DFT results

| crystal | symmetry | functional | N(E) within ~0.2 eV of E$_F$ [states/eV per atom] | near-E$_F$ spin polarization [%] | largest atomic spin magnetic moment [Bohr magnetons] |
|---|---|---|---|---|---|
| SrRuS$_3$ | Pm$\bar{3}$m, cubic | DFT-LDA | 1.112 | -0.96 | 1.234 |